ZnSc2S4 (space group Fd-3m), (100) surface
functional: r²SCAN
surface energy: 0.60 J/m2

triclinic ScPS4 (scandium thiophosphate) (space group P-1), (010)-oriented surface
functional: r2SCAN+rVV10
surface energy: 0.18 J/m2

orthorhombic ScGe2 (scandium digermanide) (space group Cmcm), (021)-oriented surface
functional: r2SCAN+rVV10
surface energy: 1.35 J/m2

double perovskite Ba2CoMoO6, (111)-oriented surface
functional: r²SCAN
remark: may be polar
surface energy: 1.38 J/m2

tetragonal LaCuOS (lanthanum copper oxysulfide) (space group P4/nmm), (102)-oriented surface
functional: r²SCAN
surface energy: 0.65 J/m2

rhombohedral In4SnSe8 (space group R3m), (01-12)-oriented surface
functional: r²SCAN
surface energy: 0.18 J/m2

rhombohedral CaScTi(PO4)3 (space group R3c), (01-12)-oriented surface
functional: r2SCAN+U
surface energy: 0.82 J/m2

Cu2ZnSiTe2Se2 (space group C2), (11-1) surface
functional: r2SCAN+rVV10
surface energy: 0.50 J/m2

BaSm2Te4 (space group Pnma), (100) surface
functional: r2SCAN+rVV10
surface energy: 0.51 J/m2

monoclinic Li2C2O4 (dilithium oxalate) (space group P2_1/c), (10-2)-oriented surface
functional: r²SCAN
surface energy: 0.30 J/m2

Hg6Si2O7 (space group C2/m), (021) surface
functional: r2SCAN+rVV10
surface energy: 0.61 J/m2

Ni7Si (space group Fm-3m), (100) surface
functional: r²SCAN
surface energy: 2.51 J/m2